First-principles data

## Zn$_2$Si$_5$O$_{12}$ [P2$_1$2$_1$2$_1$]
r²SCAN results
density: 3.03 g/cm³
energy above competing phases: 17 meV/atom
cohesive energy: 5.90 eV/atom

## HfTi$_3$N$_5$ [C2/m], double counting: following, bands: r2scan, kelvin: 600, wavelength: 5000
r2SCAN+DMFT at 600 K with no U on the anions results
paramagnet's gap in DMFT's optics: 0.0 eV
reflectance at 5000 nm by DMFT: 75 %
absorption coefficient at 5000 nm by DMFT: 24.2 per μm
weight of the conductivity under 0.5 eV by DMFT, as a share of the bands': 94 %
solar absorptance of a flat surface by DMFT: 67 %
daylight transmittance of a metal's 10 nm film by DMFT: 65 %

## La$_6$Mg$_{23}$Si [Fm$\bar{3}$m]
r2SCAN, Reuss's bound at 300 K results
Reuss bulk modulus at 300 K by r2SCAN: 37.5 GPa

## TaNb$_6$Al [I4/mmm]
r²SCAN results
net magnetic moment: 0.00 μB per atom

## Sr2Al3 [Fdd2]
r²SCAN results
depth of absorption at 30.4 nm by TDDFT: 55.6 nm
depth of absorption at 58.4 nm by TDDFT: 36.1 nm
reflectance at 30.4 nm by TDDFT: 0.46 %
reflectance at 58.4 nm by TDDFT: 0.50 %

## Fe$_3$Ga$_2$ [R$\bar{3}$m]
r²SCAN results
largest atomic moment: 2.42 μB
magnetisation: 1.11 T
size of the spin polarisation at Fermi level: 35 %
lead of parallel spins over the best other order: 13 meV per magnetic atom

## calcium tellurate (CaTeO$_4$) [Pbcn]
HSE06, with r2SCAN's spin-orbit correction results
theoretical band gap in the photodiode: 4.36 eV

## MgGa [P4$_2$/mnm]
r²SCAN results
shear modulus: 7 GPa
Young's modulus: 21 GPa

## Cs5KTi2O7 [P21], (101) surface
r²SCAN results
ionization potential: 3.06 eV

## CoAuO2 [R-3m], temperature: 300
r2SCAN+U results
lattice thermal conductivity along c at 300 K by the Boltzmann equation in r2SCAN+U: 46.49 W/(m K)

## Ba4Bi3F4 [I4/mmm]
r2SCAN+rVV10, for the best-conducting or the mean polarisation results
energy of the lowest plasmon for the best-conducting or the mean polarisation: 2.60 eV

## VMoO$_5$F [P31m]
r2SCAN+U results
density: 3.47 g/cm³
energy above competing phases: 41 meV/atom

## ordered CdTe$_{0.75}$S$_{0.25}$ [Pmm2]
perturbation theory (r2SCAN) results
electronic permittivity, as AMSET was given it: 7.1

## Al$_2$CrV$_3$O$_{12}$ [C2/m]
r2SCAN+U results
remark: the magnetic order is undecided
largest atomic moment: 2.28 μB
magnetisation: 0.18 T
lead of parallel spins over the best other order: -0.1 meV per magnetic atom

## lutetium triiodide (LuI$_3$) [R$\bar{3}$c]
r2SCAN with the gap of HSE06, with independent particles results
highest principal refractive index at 450 nm: 2.37

## Mg3As2I12 [P2]
HSE06 results
formation energy: -0.71 eV per atom

## TlPbBi$_2$NiNb$_3$O$_{13}$ [P1]
r²SCAN results
shear modulus: 49 GPa
Young's modulus: 126 GPa

## Ta$_5$Sn$_2$Ge [I4/mcm]
r2SCAN+rVV10 results
formation energy: -0.01 eV per atom

## Ti$_6$Ga$_2$O [Fm$\bar{3}$m]
HSE06 results
theoretical band gap: 0.31 eV

## SiB8O8F12 [P1], (-112) surface
r²SCAN results
surface energy: 0.12 J/m²

## Ti$_3$VRu [R3m]
r2SCAN, from the Fermi surface results
mean plasma frequency: 2.58 eV

## Cs$_3$BaBiZrTe$_3$ [P2$_1$/c]
HSE06 results
theoretical least direct gap: 1.86 eV

## Pb$_3$Sb$_8$S$_{15}$ [C2/c]
r2SCAN+rVV10 results
mean electron effective mass: 0.76 electron masses

## MgZnSc6Ti8N16 [P222]
r²SCAN results
density: 4.93 g/cm³
energy above competing phases: 49 meV/atom
cohesive energy: 6.26 eV/atom
states at Fermi level: 0.29 per eV per atom